1. reaction of Si(OSiH$_{3}$)$_{2}$F–OSiH$_{3}$ (model compound for SiO$_{2}$) with HF and the H$_{3}$O⁺ ion that cleaves the Si–O linkage in water, 3 further explicit waters, etchant at 1 mol/L, its parts already together, associative path: ωB97M-V/SMD//B3LYP-D4 (remark: this method missed its lab check) free energy of adduct intermediate IM3 with respect to the isolated reactants at 25 °C 49.6 kJ/mol
2. Si-N bond breaking by H2O (aqueous, Si3N4 cluster model Si(NH$_{2}$)$_{2}$(OH)-NHSiH$_{3}$), 4 further explicit waters, in pure water, associative path: r2SCAN-D4/SMD//B3LYP-D4 (remark: this method missed its lab check) free energy of adduct intermediate IM3 with respect to the isolated reactants at 25 °C 14.8 kJ/mol, Gibbs free energy of the fourth intermediate (adduct) relative to the separated reactants at 25 °C 5.0 kJ/mol, free-energy difference at 25 °C (fifth transition state, with Si–N cleavage, minus separated reactants) 12.1 kJ/mol, relative Gibbs energy of the post-reaction complex (25 °C, separated reactants as zero) -56.1 kJ/mol
3. Si–O bond cleavage in SiF$_{3}$-OGa(OH)$_{2}$(H$_{2}$O) (gallium silicate cluster model) by H$_{3}$PO$_{4}$ in aqueous solution, 3 further explicit waters, etchant at 1 mol/L, associative path: r2SCAN-D4/SMD//B3LYP-D4 (remark: this method missed its lab check; includes the metal's uptake of water; the metal may hold too few waters; forms with a further bridge, which can be much lower, were left out) free energy of adduct intermediate IM3 with respect to the isolated reactants at 25 °C -28.8 kJ/mol, Gibbs free energy of the fourth intermediate (adduct) relative to the separated reactants at 25 °C -23.2 kJ/mol, free-energy difference at 25 °C (fifth transition state, with Si–O cleavage, minus separated reactants) 8.7 kJ/mol, relative Gibbs energy of the post-reaction complex (25 °C, separated reactants as zero) -19.1 kJ/mol
4. aqueous etch step in which OH⁻ breaks the Si-O bond of the Al-silicate cluster SiF$_{3}$-OAl(OH)$_{2}$(H$_{2}$O), 3 further explicit waters, etchant at 1 mol/L, associative path: PBE0-D3(BJ)/SMD//B3LYP-D4 (remark: this method missed its lab check; includes the metal's uptake of water; the metal may hold too few waters; forms with a further bridge, which can be much lower, were left out) free energy of adduct intermediate IM3 with respect to the isolated reactants at 25 °C -65.5 kJ/mol, relative Gibbs energy of the post-reaction complex (25 °C, separated reactants as zero) -60.5 kJ/mol
5. the aqueous cleavage of the Si-O bond of SiF3-OSn(OH)3 (a cluster model of a silicate of Sn) by HF, 3 further explicit waters, etchant at 1 mol/L, associative path: r2SCAN-D4/SMD//B3LYP-D4 (remark: this method missed its lab check; includes the metal's uptake of water; the metal may hold too few waters; forms with a further bridge, which can be much lower, were left out) free energy of adduct intermediate IM3 with respect to the isolated reactants at 25 °C -61.4 kJ/mol, free-energy change at 25 °C on going from the separated reactants to the fourth transition state (in which Si–O breaks and H is transferred) -33.4 kJ/mol, relative Gibbs energy of the post-reaction complex (25 °C, separated reactants as zero) -54.6 kJ/mol
6. the aqueous cleavage of the Si-O bond of Si(NH2)3-OSiH3 (a cluster model of silicon oxynitride) by H2F3⁻, 3 further explicit waters, etchant at 1 mol/L, associative path: r2SCAN-D4/SMD//B3LYP-D4 (remark: this method missed its lab check) free energy of adduct intermediate IM3 with respect to the isolated reactants at 25 °C -57.0 kJ/mol, free-energy change at 25 °C on going from the separated reactants to the fourth transition state (in which Si–O breaks and H is transferred) -13.4 kJ/mol, relative Gibbs energy of the post-reaction complex (25 °C, separated reactants as zero) -55.7 kJ/mol
7. cleavage of the Hf–O bond by H$_{2}$O$_{2}$ (O–O bond retained) in water for the Hf(OH)$_{2}$F-OHf(OH)$_{3}$ cluster model of HfO$_{2}$, 3 further explicit waters, etchant at 1 mol/L, a path on which the metal first binds the new group: ωB97M-V/SMD//B3LYP-D4 (remark: this method missed its lab check; includes the metal's uptake of water; the metal may hold too few waters; forms with a further bridge, which can be much lower, were left out) Gibbs energy ΔG at 25 °C of the third intermediate referenced to the separated reactants (uncleaved bond, new ligand other than water at the metal centre) -133.9 kJ/mol, Gibbs free energy of the fourth transition state (Hf-O bond cleavage) relative to the separated reactants at 25 °C -70.6 kJ/mol, relative Gibbs energy of the post-reaction complex (25 °C, separated reactants as zero) -93.1 kJ/mol
8. aqueous reaction of H$_{3}$PO$_{4}$ with Si(NH$_{2}$)$_{2}$(OH)–NHSiH$_{3}$ (a molecular model of silicon nitride) to cleave the Si–N linkage, 2 further explicit waters, etchant at 1 mol/L, associative path: ωB97M-V/SMD//B3LYP-D4 (remark: this method missed its lab check) free energy of adduct intermediate IM3 with respect to the isolated reactants at 25 °C -57.8 kJ/mol, Gibbs free energy of the fourth transition state (Si-N bond cleavage) relative to the separated reactants at 25 °C -34.0 kJ/mol, relative Gibbs energy of the post-reaction complex (25 °C, separated reactants as zero) -48.8 kJ/mol
9. aqueous reaction of H$_{3}$PO$_{4}$ with SiF$_{3}$–NHSiH$_{3}$ (a molecular model of silicon nitride) to cleave the Si–N linkage, 1 further explicit water, etchant at 1 mol/L, associative path: r2SCAN-D4/SMD//B3LYP-D4 (remark: this method missed its lab check) free energy of adduct intermediate IM3 with respect to the isolated reactants at 25 °C -29.3 kJ/mol, Gibbs energy of TS4 with respect to the separated reactants at 25 °C, step with Si-N bond scission and 2 H transfers 18.3 kJ/mol, relative Gibbs energy of the post-reaction complex (25 °C, separated reactants as zero) -54.6 kJ/mol
10. Ga-O bond breaking by aqueous H$_{2}$O$_{2}$ in the Ga(OH)$_{2}$(H$_{2}$O)-OSi(OH)$_{3}$ cluster model of Ga silicate without splitting the etchant's O-O bond, 3 further explicit waters, etchant at 1 mol/L, a path on which the metal first binds the new group: PBE0-D3(BJ)/SMD//B3LYP-D4 (remark: this method missed its lab check; includes the metal's uptake of water; the metal may hold too few waters; forms with a further bridge, which can be much lower, were left out) Gibbs energy ΔG at 25 °C of the third intermediate referenced to the separated reactants (uncleaved bond, new ligand other than water at the metal centre) 18.2 kJ/mol, Gibbs free energy of the fourth transition state (Ga-O bond cleavage) relative to the separated reactants at 25 °C 36.2 kJ/mol, relative Gibbs energy of the post-reaction complex (25 °C, separated reactants as zero) 5.5 kJ/mol
11. the aqueous cleavage of the Si-N bond of SiF2-NH in the ring SiF2NH(SiH2NH)3 (a cluster model of silicon nitride) by HF, 3 further explicit waters, etchant at 1 mol/L, associative path: r2SCAN-D4/SMD//B3LYP-D4 (remark: this method missed its lab check) free energy of adduct intermediate IM3 with respect to the isolated reactants at 25 °C 5.6 kJ/mol, Gibbs free energy of the fourth intermediate (adduct) relative to the separated reactants at 25 °C 5.7 kJ/mol, ΔG(TS4) vs. separated reactants (3 H transfers, 25 °C) 9.3 kJ/mol, G(fifth intermediate, adduct) − G(separated reactants) at 25 °C -50.9 kJ/mol, free-energy difference at 25 °C (fifth transition state, with Si–N cleavage, minus separated reactants) -20.1 kJ/mol, relative Gibbs energy of the post-reaction complex (25 °C, separated reactants as zero) -53.4 kJ/mol
12. the aqueous cleavage of the Si-N bond of SiF2-NH in the ring SiF2NH(SiH2NH)3 (a cluster model of silicon nitride) by water, 3 further explicit waters, in pure water, associative path: r2SCAN-D4/SMD//B3LYP-D4 (remark: this method missed its lab check) free energy of adduct intermediate IM3 with respect to the isolated reactants at 25 °C -1.4 kJ/mol, Gibbs free energy of the fourth transition state (Si-N bond cleavage) relative to the separated reactants at 25 °C 12.4 kJ/mol, relative Gibbs energy of the post-reaction complex (25 °C, separated reactants as zero) -28.8 kJ/mol
13. bond-breaking attack by aqueous F⁻ on the Si–O bond of the Ga-silicate model cluster SiF$_{3}$–OGa(OH)$_{2}$(H$_{2}$O), 3 further explicit waters, etchant at 1 mol/L, associative path: LC-ωPBE-D3(BJ)/SMD//B3LYP-D4 (remark: this method missed its lab check; includes the metal's uptake of water; the metal may hold too few waters; forms with a further bridge, which can be much lower, were left out) free energy of adduct intermediate IM3 with respect to the isolated reactants at 25 °C -30.3 kJ/mol, TS4 Gibbs energy ΔG referenced to the separate reactants at 25 °C (transfer of hydrogen) -24.6 kJ/mol, Gibbs free energy of the fourth intermediate (adduct) relative to the separated reactants at 25 °C -23.8 kJ/mol, free-energy difference at 25 °C (fifth transition state, with Si–O cleavage, minus separated reactants) 2.2 kJ/mol, relative Gibbs energy of the post-reaction complex (25 °C, separated reactants as zero) -14.5 kJ/mol
14. aqueous cleavage of the Si-H bond of SiH2(NH2)-H (a cluster model of hydrogen-rich nitride or polysilazane) by F⁻, 3 further explicit waters, etchant at 1 mol/L, associative path: r2SCAN-D4/SMD//B3LYP-D4 (remark: this method missed its lab check) free energy of adduct intermediate IM3 with respect to the isolated reactants at 25 °C 20.8 kJ/mol, Gibbs free energy of the fourth transition state (Si-H bond cleavage) relative to the separated reactants at 25 °C 51.9 kJ/mol, free energy of the fourth intermediate referenced to the isolated reactants, bond broken with a new group on the centre, T = 25 °C 21.0 kJ/mol, G(TS5) − G(separated reactants) at 25 °C for the step with 2 H transfers 21.1 kJ/mol, relative Gibbs energy of the post-reaction complex (25 °C, separated reactants as zero) -66.6 kJ/mol
15. Si nitride Si-N bond cleavage by H$_{2}$PO$_{4}$⁻ (Si(NH$_{2}$)$_{2}$F-N(SiH$_{3}$)$_{2}$ cluster, aqueous phase), 3 further explicit waters, etchant at 1 mol/L, associative path: LC-ωPBE-D3(BJ)/SMD//B3LYP-D4 (remark: this method missed its lab check) free energy of adduct intermediate IM3 with respect to the isolated reactants at 25 °C -70.8 kJ/mol, Gibbs free energy of the fourth intermediate (adduct) relative to the separated reactants at 25 °C -36.4 kJ/mol, free-energy difference at 25 °C (fifth transition state, with Si–N cleavage, minus separated reactants) -14.7 kJ/mol, relative Gibbs energy of the post-reaction complex (25 °C, separated reactants as zero) -55.7 kJ/mol
16. bond-cleaving attack of HF, accompanied by HCl, on the Si–N bond of the Si3N4 cluster model Si(NH$_{2}$)$_{2}$(OH)-NH$_{2}$ in water, 3 further explicit waters, etchant at 1 mol/L, its parts already together, associative path: r2SCAN-D4/SMD//B3LYP-D4 (remark: this method missed its lab check) free energy of adduct intermediate IM3 with respect to the isolated reactants at 25 °C -100.6 kJ/mol, relative Gibbs energy of TS4 (Si-F bond forming, 25 °C, separated reactants = 0) -76.3 kJ/mol, Gibbs free energy of the fourth intermediate (adduct) relative to the separated reactants at 25 °C -165.3 kJ/mol, free-energy difference at 25 °C (fifth transition state, with Si–N cleavage, minus separated reactants) -130.2 kJ/mol, relative Gibbs energy of the post-reaction complex (25 °C, separated reactants as zero) -173.6 kJ/mol
17. Si–N bond cleavage in Si(NH$_{2}$)$_{2}$(OH)-NHSiH$_{3}$ (silicon nitride cluster model) via acid hydrolysis with aqueous H$_{3}$O⁺, 1 further explicit water, etchant at 1 mol/L, associative path: ωB97M-V/C-PCM//B3LYP-D4 (remark: this method missed its lab check; with so few waters the separated reactants lie too high, so the etchant seems too reactive) free energy of adduct intermediate IM3 with respect to the isolated reactants at 25 °C -87.4 kJ/mol, Gibbs free energy of the fourth transition state (Si-N bond cleavage) relative to the separated reactants at 25 °C -66.9 kJ/mol, relative Gibbs energy of the post-reaction complex (25 °C, separated reactants as zero) -142.1 kJ/mol
18. aqueous cleavage of the Hf-N bond of Hf(NH2)3-NHHf(NH2)3 (a cluster model of a nitrogen-rich nitride of Hf) by HF2⁻, 3 further explicit waters, etchant at 1 mol/L, a path on which the metal first binds the new group: ωB97M-V/C-PCM//B3LYP-D4 (remark: this method missed its lab check; includes the metal's uptake of water; the metal may hold too few waters; forms with a further bridge, which can be much lower, were left out) Gibbs energy ΔG at 25 °C of the third intermediate referenced to the separated reactants (uncleaved bond, new ligand other than water at the metal centre) -404.0 kJ/mol, TS4 Gibbs energy ΔG referenced to the separate reactants at 25 °C (transfer of hydrogen) -352.5 kJ/mol, fourth-intermediate Gibbs energy measured from the separated reactants, with the bond whole and a new group other than water on the metal, 25 °C -403.3 kJ/mol, free-energy difference at 25 °C (fifth transition state, with Hf–N cleavage, minus separated reactants) -352.4 kJ/mol
19. aqueous cleavage of the Si-O bond of Si(NH2)2(OH)-OSiH3 (a cluster model of silicon oxynitride) by HO2⁻ (keeping its O-O bond), 3 further explicit waters, etchant at 1 mol/L, associative path: PBE0-D3(BJ)/SMD//B3LYP-D4 (remark: this method missed its lab check) free energy of adduct intermediate IM3 with respect to the isolated reactants at 25 °C 16.2 kJ/mol, Gibbs free energy of the fourth transition state (Si-O bond cleavage) relative to the separated reactants at 25 °C 51.7 kJ/mol, relative Gibbs energy of the post-reaction complex (25 °C, separated reactants as zero) 5.9 kJ/mol